1. cubic RhSm (Pm-3m, cubic): r²SCAN (remark: 4f moments left out) net spin moment 0.00 μB/atom